Simulation summary

HSE03 gives GeNiO₃ (R3̄) a highest spin moment of any atom of 1.743 μB. PBEsol gives a neutral missing Mg atom in HfMgO₆Y₂ (R3) (40-atom cell, from the pure elements) (remark: doubtful: the cell isn't fully relaxed) a defect formation energy of 9.09 eV. AM05 predicts that a neutral missing In atom (site 2 of 2) in In₂NiTe₄ (I4̄) (35-atom cell) has a DOS within ~0.4 eV of EF of 0.736 states/eV per atom. BEEF-vdW predicts that a Ge-for-In substitution (site 2 of 2) in AuIn₃Pd₁₂ (P4/mmm) (1 in 6) has a DOS within ~0.4 eV of EF of 0.838 states/eV per atom. HSE06 gives a Nb-for-Ca substitution in cubic CaF₂ (12.5% Nb) (remark: doubtful: the cell's symmetry or starting geometry may have kept it from a lower structure) a calculated HOMO-LUMO gap of 1.289 eV. PBEsol predicts that Co₂CuPt₃ (P4/mmm) has a DOS within ~0.2 eV of EF of 0.871 states/eV per atom, a spin polarization near the Fermi level of -52.53 % and a highest spin moment of any atom of 1.919 μB. HSE06 predicts that the AuBaSc(100) surface (P4/nmm) (14.5 Å film) has a DOS within ~0.2 eV of EF of 0.940 states/eV per atom. r2SCAN predicts that Mg2MnI6 (P-31m) has a net magnetization of 0.56 Bohr magnetons per atom. MGGAC predicts that an I-for-Te substitution (site 3 of 3) in Cu₂SiTe₃ (Cc) (1 in 18) has a net spin magnetization integrated over the cell of 1 μB and a highest spin moment of any atom of 0.192 μB. PET-MAD-S 1.6 (machine-learned potential) gives BaLaSi₂ (Cmcm) a heat of formation of -0.68 eV/atom. r2SCAN+D4 gives the (001) surface of Sr2SiO4 (Fddd) (6.4 Å film) (remark: doubtful: it includes the strain energy of another functional's geometry) a surface energy γ of 0.89 J/m2. PBEsol predicts that a P-for-S substitution in NiAs-type NiS (under -1.5% of biaxial strain in the (0001) plane, 16.7% P) has a DOS within ~0.4 eV of EF of 0.626 states/eV per atom. HSE06 gives a neutral Mg-on-Al antisite defect in AlMgRh₂ (P4/mmm) (32-atom cell) a DOS within ~0.4 eV of EF of 0.259 states/eV per atom. PBEsol gives the (11-20) surface of ZrTiB4 (P6/mmm) (9.3 Å film) a work function φ of 4.27 eV. HSE06 predicts that a sheet of MgGe2I6 (C2/m) (1 layer) has an electron affinity of 3.23 eV. WC predicts that the (101) surface of NaTlO2 (I41/amd) (12.8 Å film) (remark: doubtful: it includes the strain energy of another functional's geometry) has a surface energy γ of 0.62 J/m2. r2SCAN+D3(BJ) gives Nb substituting for Ta in Zr3TaS8 (R-3m) (1 in 4) a unit-cell parameter a of 7.184 Å, a c-axis length of 17.88 Å, an average distance from the impurity site to the 6 nearest atoms of 2.501 Å and a ΔV/V (per-atom volumes) of 0.089 %. r2SCAN predicts that the (001) surface of TiMnO4 (P2/c) (9.7 Å film) (remark: not the ground state) has a net magnetization of 0.50 Bohr magnetons per atom. WC predicts that Ag₄BiMg₄Sb₃ (I4mm) (remark: doubtful: it includes the strain energy of another functional's geometry) has a mixing energy relative to MgAgBi and MgAgSb in the P4/nmm structure of 4.148 meV per atom. r2SCAN+SOC predicts that a neutral C vacancy (site 3 of 5) in NbWSi3C5 (P3m1) (40-atom cell, from the pure elements) (remark: doubtful: it includes the strain energy of another functional's geometry) has a defect formation energy of 3.58 eV. PBEsol gives a neutral missing Hf atom (site 3 of 3) in Hf₅N₆Sc (C2/m) (36-atom cell, from the pure elements) (remark: doubtful) a defect formation energy of 2.47 eV. r2SCAN predicts that the CMn₂Zn(112̄0) surface (R3m) (7.0 Å film) has a DOS within ~0.2 eV of EF of 0.441 states/eV per atom, a spin polarization near the Fermi level of -3.13 % and a highest spin moment of any atom of 3.262 μB. r2SCAN+D3(BJ) predicts that S₂Se₄Sn₂Ta (P3m1) has a unit-cell parameter a of 3.667 Å and a c-axis length of 18.42 Å. r2SCAN predicts that the GaGeMn(001) surface (I4/mmm) (17.2 Å film) has a net magnetization of 1.10 Bohr magnetons per atom.